Simulation summary

* antimony(III) oxide fluoride (#19): PBE net spin moment 0.00 μB/atom
* Tl2BaSnS4 (Cc): r2SCAN+rVV10 net spin moment 0.00 μB/atom
* LiBiSe2 (P-3m1): r²SCAN net spin moment 0.00 μB/atom
* BaZn<sub>3</sub>V<sub>2</sub>O<sub>8</sub>(OH)<sub>2</sub> (#166): r²SCAN net spin moment 0.00 μB/atom
* RbFe<sub>2</sub>F<sub>6</sub> (#69): r2SCAN+U net spin moment 0.00 μB/atom
* LaAlTiO5 (C2/m): r²SCAN net spin moment 0.00 μB/atom
* NiCoS<sub>4</sub> (#14): r²SCAN net spin moment 0.17 μB/atom
* Zr<sub>2</sub>Ti<sub>2</sub>SbAs (#107): r²SCAN net spin moment 0.00 μB/atom
* FeMoI<sub>5</sub> (#12): r2SCAN+U+rVV10 net spin moment 0.00 μB/atom
* Fe<sub>4</sub>BeP (#164): r²SCAN net spin moment 1.65 μB/atom
* Os<sub>2</sub>HfIn (#225): r²SCAN net spin moment 0.00 μB/atom
* NiCoGeO<sub>4</sub> (#74): r2SCAN+U (remark: the magnetic order is undecided) net spin moment 0.00 μB/atom
* theta-Al2O3 (C2/m): PBE net spin moment 0.00 μB/atom
* PaCo<sub>2</sub>Be<sub>2</sub> (#139): PBE net spin moment 0.00 μB/atom
* La<sub>2</sub>YScO<sub>6</sub> (#146): r²SCAN net spin moment 0.00 μB/atom
* Cs<sub>2</sub>RbAsF<sub>6</sub> (#225): HSE06 net spin moment 0.00 μB/atom